Task: estimate the r2SCAN on r2SCAN+rVV10 geometries result for an O atom (in Cl3HHfInO2; bonded to Hf and In) of the adsorbed product of the step In-O-H* + HfCl4 → In-O-HfCl3* + HCl (earlier: InMe3 binds at O-H and loses Me as CH4, then H2O replaces the grafted group's Me with OH, releasing CH4 (twice)) on silanol-terminated SiO2 (α-cristobalite, (101) face) with 4.9 single ≡Si–OH sites per nm² (θ = 0.61 nm⁻²) (remark: the product may have lower forms).
Answer: Bader effective charge of oxygen in the ground state -1.17 e, Bader charge of O with the core hole (hole charge included) -0.70 e and adsorbate's uptake of Bader electrons in response to core ionisation (overstates the charge transfer) 0.16

Q: What does r2SCAN on r2SCAN+rVV10 geometries give for a surface O atom (bonded to O and 3 Hf; 1.4 Å below the adsorbate-free surface's top heavy atom) beside reacted F2 (split into 2 × F (on Hf)) on hydroxylated monoclinic HfO2(-111), with 2.3 terminal OH and 2.3 bridging OH per nm² (coverage 0.76 per nm²) (remark: other products may be lower; less sure, as electrons probably drifted into a level that the hole pulls down)?
A: The Bader charge of O with the core hole (hole charge included) is -0.40 e.

Task: estimate the r2SCAN result for the N_{O}–V_{O} center in indium gallium zinc oxide [P2/m] (ordered Ga and Zn rows, Q = -1, sites and coordination: O (2 × Ga at 1.88–2.15 Å + 2 × Zn at 1.97 Å) and O (2 × Ga at 1.90 Å + 2 × Zn at 1.99–2.34 Å)).
Answer: Bader charge on a single O atom at 3.5 Å from the defect centre -1.31 e, Bader charge on a single Ga atom at 3.6 Å from the defect centre 1.92 e, Bader charge on a single O atom at 4.0 Å from the defect centre -1.30 e and ⟨q_Bader⟩ over 3 O atoms at 4.1 Å from the defect centre -1.30 e

Q: What does r2SCAN give for the La_{Al}–V_{O} center in alpha-aluminium oxide [R-3c] (charge 0, atom: O with 3 Al at 1.83 to 1.92 Å and 1 La at 2.58 Å, 2.6 Å from the defect) (remark: the vacancy's electrons may be shared out unevenly)?
A: The ground-state partial charge on oxygen from Bader analysis is -1.63 e and the Δq_Bader(O) relative to the pristine bulk is 0.04 e.

Q: What does r2SCAN on r2SCAN+rVV10 geometries give for an O atom (bonded to 2 O, and to Ir of the surface) of intact adsorbed O3 on clean Ir(111) surface (θ = 0.98 nm⁻²) (remark: at best metastable, as a reacted form is lower)?
A: The Bader effective charge of oxygen in the ground state is -0.10 e, the Bader charge of O with the core hole (hole charge included) is -0.10 e and the adsorbate's uptake of Bader electrons in response to core ionisation (overstates the charge transfer) is 0.84.

Task: estimate the r2SCAN result for Pd_{Sn} in cassiterite (tin(IV) oxide) (in the q = 0 charge state).
Answer: ⟨q_Bader⟩ over 6 O atoms at 2.0 Å from the defect centre -1.11 e, ⟨q_Bader⟩ over 2 Sn atoms at 3.2 Å from the defect centre 2.57 e, ⟨q_Bader⟩ over 4 O atoms at 3.6 Å from the defect centre -1.28 e, ⟨q_Bader⟩ over 3 Sn atoms at 3.7 Å from the defect centre 2.57 e and ⟨q_Bader⟩ over 2 O atoms at 4.6 Å from the defect centre -1.28 e

Q: What does r2SCAN on r2SCAN+rVV10 geometries give for an O atom (bonded to 2 Si of the surface) of reacted N2O (split into N2 (with no bond to the surface) and O (on Si)) on hydrogen-passivated Si(111) surface with one H per outermost Si atom (θ = 0.87 nm⁻²) (remark: other products may be lower)?
A: The Bader effective charge of oxygen in the ground state is -1.64 e, the Bader charge of O with the core hole (hole charge included) is -0.97 e and the adsorbate's uptake of Bader electrons in response to core ionisation (overstates the charge transfer) is 0.32.

Q: What does r2SCAN on r2SCAN+rVV10 geometries give for a surface O atom (bonded to H and 2 Ga; 0.1 Å below the adsorbate-free surface's top heavy atom) beside reacted EtSH (split into C2H5S (on Ga) and H (on O)) on pristine β-Ga2O3(010) (θ = 0.73 nm⁻²) (remark: the surface is metastable, as it has a lower form; other products may be lower)?
A: The Bader effective charge of oxygen in the ground state is -1.28 e and the Bader charge of O with the core hole (hole charge included) is -0.79 e.